Within RPA@PBEsol, MnCu2Ga (Fm-3m) (started as I4/mmm) (remark: doubtful: it includes the strain energy of another functional's geometry) is found to have a total energy with respect to the Fm-3m structure of -8.35 meV atom⁻¹.
MnCrNb2 (Fm-3m) was studied in SevenNet-l3i5 (machine-learned potential), where its lowest zone-centre optic mode frequency (negative when imaginary) equals 144.3 cm^-1.
TaYN2O (P4mm) (pressurized to 10 GPa) was studied in PBEsol, where its volume equals 12.5 Å3/atom.
Na4ZnMgSi2Se8 (Amm2) (pressurized to 3 GPa) was studied in HSE06, where its computed direct gap E_g,dir equals 2.387 eV.
Within r2SCAN+SOC, PtV5C2 (Immm) is found to have a N(E) within ~0.2 eV of E_F of 0.897 states/eV per atom.
CuCo7 (Fm-3m) was studied in r²SCAN, where its volume equals 10.9 Å3/atom.
Hg3CdS4 (R3m) (+2.4% [11-20] uniaxial strain) was studied in Stillinger-Weber (force field), where its volume equals 25.3 Å3/atom.
Within HSE06, Mg5FeS6 (C2/m) is found to have a magnetic moment per atom of 0.33 μB/atom.
Within PBE0, Al4Ga2Sb3As3 (Cm) is found to have a computed band gap E_g of 1.45 eV.
Within r²SCAN, GaNiW6 (Pm-3) ((110) plane strained biaxially by +3.6%) is found to have a N(E) within ~0.2 eV of E_F of 0.579 states/eV per atom, a strain-induced change in total energy of 53.20 meV atom⁻¹ and a mean biaxial stress (tension positive) of 14.89 GPa.
AgCa2LiCl6 (R3) ((0001) plane strained biaxially by +1%) was studied in rSCAN, where its m_e* equals 0.52 m_0.
B11 AuTi (P4/nmm) ((001) plane strained biaxially by +1%) was studied in LDA, where its computed band gap E_g equals 0.00 eV.
Within GAM, RbGeBi (P63mc) is found to have a volume of 40.3 Å3/atom.
C2H2Cl4 (P21/c) (pressurized to 2 GPa) was studied in SevenNet-l3i5+D3(BJ) (machine-learned potential), where its volume equals 15.4 Å3/atom.
Within PBEsol+DMFT, Ni7Hf (P-6m2) is found to have a largest long-lived d-shell local moment in the paramagnetic state of 0.285 μB, a largest instantaneous d-shell moment m_inst of 1.049 μB and a quasiparticle mass enhancement 1/Z of 1.825.
SrCa2WN4 (Pmn21) was studied in TASK (remark: doubtful), where its hole eff. mass (directional harmonic avg.) equals 1.833 m_0.
SnAg2CaSe4 (I-42m) was studied in mBJ, where its m_e* equals 0.33 m_0.
Sc3TiSn2N2 (P3m1) was studied in PBEsol (remark: without LO-TO splitting), where its maximum zone-center phonon frequency (no LO-TO splitting) equals 520 cm^-1.
Within r2SCAN+SOC, Cr4Mo2NbZrC4 (I4mm) (pressurized to 7.5 GPa) is found to have a N(E) within ~0.4 eV of E_F of 0.582 states/eV per atom.
Within PBEsol, InMg2N (R-3m) (remark: without LO-TO splitting) is found to have a maximum zone-center phonon frequency (no LO-TO splitting) of 490 cm^-1.
Within r²SCAN, Ni4CrSe8 (F-43m) (remark: not the ground state) is found to have a magnetic moment per atom of 0.45 μB/atom.
ZnCd3S3Te (P3m1) (under uniaxial strain of +2% in the [11-20] direction, other dimensions fixed) was studied in N12, where its strain-induced change in total energy equals 1.510 meV atom⁻¹ and its uniaxial stress σ (positive in tension) equals 1.401 GPa.
Within HSE06, PbHOBr (P63mc) is found to have a m_e* of 0.45 m_0.
Within GLLB-SC, Pt2Fe2Zr4SbAs3 (C2) (biaxially strained by -4.5% in the (100) plane, cell otherwise fixed) is found to have a computed direct gap E_g,dir of 2.132 eV.